Calculations on a single Zn adatom at an A step (with a square microfacet) of Co(0001) with transition-state theory on RPBE (remark: the same calculation in r2SCAN+rVV10 missed its lab check on barriers; only a scale, as the barrier is under 3 kT) yield a rate constant k(25 °C) per path for terrace hops of 2.5e+11 s⁻¹, a rate constant k(100 °C) per path for terrace hops of 3.4e+11 s⁻¹, a rate constant k(250 °C) per path for terrace hops of 4.8e+11 s⁻¹ and a rate constant k(400 °C) per path for terrace hops of 5.8e+11 s⁻¹. Calculations on a single Au adatom at an A step (with a square microfacet) of Re(0001) with transition-state theory on PBEsol with r2SCAN+rVV10's prefactor (remark: the same calculation in r2SCAN+rVV10 missed its lab check on barriers) yield a rate constant k(25 °C) per path for terrace hops of 4.4e+08 s⁻¹, a rate constant k(100 °C) per path for terrace hops of 2.2e+09 s⁻¹, a rate constant k(250 °C) per path for terrace hops of 1.4e+10 s⁻¹ and a rate constant k(400 °C) per path for terrace hops of 3.8e+10 s⁻¹. Calculations on an adsorbed Bi monomer at a type-B step (triangular microfacet) on Ti(0001) with transition-state theory on RPBE with PBEsol's prefactor (remark: the same calculation in r2SCAN+rVV10 missed its lab check on barriers; only a scale, as the barrier is under 3 kT) yield a rate constant k(25 °C) per path for terrace hops of 4.3e+11 s⁻¹, a rate constant k(100 °C) per path for terrace hops of 5e+11 s⁻¹, a rate constant k(250 °C) per path for terrace hops of 6.1e+11 s⁻¹ and a rate constant k(400 °C) per path for terrace hops of 6.8e+11 s⁻¹. Calculations on a single Sb adatom at an A step (with a square microfacet) of Os(0001) with transition-state theory on r2SCAN+rVV10 (remark: this method missed its lab check on barriers) yield a rate constant k(25 °C) per path for terrace hops of 1.1e+08 s⁻¹, a rate constant k(100 °C) per path for terrace hops of 7.7e+08 s⁻¹, a rate constant k(250 °C) per path for terrace hops of 7.3e+09 s⁻¹ and a rate constant k(400 °C) per path for terrace hops of 2.5e+10 s⁻¹. With transition-state theory on r2SCAN+rVV10, we obtain for a single Al adatom at a B step (with a triangular microfacet), with Ge in every second site of its edge, of Al(111) (remark: this method missed its lab check on barriers; the adatom is metastable, as it's lower once it enters or rearranges the surface; the added element's arrangement is assumed; only a scale, as the barrier is under 3 kT) a rate constant k(250 °C) per path for terrace hops of 2.9e+11 s⁻¹ and a rate constant k(400 °C) per path for terrace hops of 5.3e+11 s⁻¹. Calculations on an adsorbed Cr monomer at a type-B step (triangular microfacet) on Pd(111) with transition-state theory on PBEsol (remark: the same calculation in r2SCAN+rVV10 missed its lab check on barriers; the adatom is metastable, as it's lower once it enters or rearranges the surface) yield a rate constant k(25 °C) per path for terrace hops of 9.8e+10 s⁻¹. Calculations on an adsorbed Mn monomer at a type-B step (triangular microfacet) on Hf(0001) with transition-state theory on PBEsol (remark: the same calculation in r2SCAN+rVV10 missed its lab check on barriers; functionals disagree on its spin; only a scale, as the barrier is under 3 kT) yield a rate constant k(25 °C) per path for terrace hops of 1.6e+11 s⁻¹, a rate constant k(100 °C) per path for terrace hops of 2.6e+11 s⁻¹, a rate constant k(250 °C) per path for terrace hops of 4.4e+11 s⁻¹ and a rate constant k(400 °C) per path for terrace hops of 6e+11 s⁻¹. Calculations on a single Hf adatom at an A step (with a square microfacet) of Ru(0001) with transition-state theory on r2SCAN+rVV10 with PBEsol's prefactor (remark: this method missed its lab check on barriers; the slab's magnetism may be an artefact) yield a rate constant k(25 °C) per path for terrace hops of 3.8e+06 s⁻¹, a rate constant k(100 °C) per path for terrace hops of 5.2e+07 s⁻¹, a rate constant k(250 °C) per path for terrace hops of 1e+09 s⁻¹ and a rate constant k(400 °C) per path for terrace hops of 5.4e+09 s⁻¹. Calculations on a single Co adatom at a close-packed step on the Pt(100) surface with transition-state theory on r2SCAN+rVV10 (remark: this method missed its lab check on barriers) yield a rate constant k(25 °C) per path for terrace hops of 2.5e-05 s⁻¹, a rate constant k(100 °C) per path for terrace hops of 0.075 s⁻¹, a rate constant k(250 °C) per path for terrace hops of 680 s⁻¹ and a rate constant k(400 °C) per path for terrace hops of 110000 s⁻¹. Calculations on a single Mo adatom at a close-packed step on the V(110) surface with transition-state theory on RPBE with PBEsol's prefactor (remark: the same calculation in r2SCAN+rVV10 missed its lab check on barriers; the adatom is metastable, as it's lower once it enters or rearranges the surface) yield a rate constant k(25 °C) per path for terrace hops of 3e+08 s⁻¹, a rate constant k(100 °C) per path for terrace hops of 1.8e+09 s⁻¹, a rate constant k(250 °C) per path for terrace hops of 1.3e+10 s⁻¹ and a rate constant k(400 °C) per path for terrace hops of 4e+10 s⁻¹. Calculations on a single Cr adatom at an A step (with a square microfacet) of Ir(111) with transition-state theory on r2SCAN+rVV10 (remark: this method missed its lab check on barriers) yield a rate constant k(25 °C) per path for terrace hops of 7.3e+09 s⁻¹, a rate constant k(100 °C) per path for terrace hops of 2.3e+10 s⁻¹ and a rate constant k(250 °C) per path for terrace hops of 8.9e+10 s⁻¹. Calculations on a single Mn adatom at a close-packed step on the Ta(110) surface with transition-state theory on PBEsol (remark: the same calculation in r2SCAN+rVV10 missed its lab check on barriers; functionals disagree on its spin) yield a rate constant k(25 °C) per path for terrace hops of 2e+06 s⁻¹, a rate constant k(100 °C) per path for terrace hops of 3.3e+07 s⁻¹, a rate constant k(250 °C) per path for terrace hops of 8.2e+08 s⁻¹ and a rate constant k(400 °C) per path for terrace hops of 4.9e+09 s⁻¹. With transition-state theory on RPBE with PBEsol's prefactor, we obtain for an adsorbed Au monomer at a type-B step (triangular microfacet) on Rh(111) (remark: the same calculation in r2SCAN+rVV10 missed its lab check on barriers) a rate constant k(25 °C) per path for terrace hops of 1.4e+10 s⁻¹ and a rate constant k(100 °C) per path for terrace hops of 3.4e+10 s⁻¹. Calculations on a single Mg adatom at an A step (with a square microfacet) of Au(111) with transition-state theory on RPBE with r2SCAN+rVV10's prefactor (remark: the same calculation in r2SCAN+rVV10 missed its lab check on barriers; the adatom is metastable, as it's lower once it enters or rearranges the surface) yield a rate constant k(25 °C) per path for terrace hops of 7.9e+10 s⁻¹. With transition-state theory on PBEsol with r2SCAN+rVV10's prefactor, we obtain for a single Rh adatom at an A step (with a square microfacet) of Ag(111) (remark: the same calculation in r2SCAN+rVV10 missed its lab check on barriers; the adatom is metastable, as it's lower once it enters or rearranges the surface) a rate constant k(25 °C) per path for terrace hops of 2.6e+10 s⁻¹ and a rate constant k(100 °C) per path for terrace hops of 5.8e+10 s⁻¹.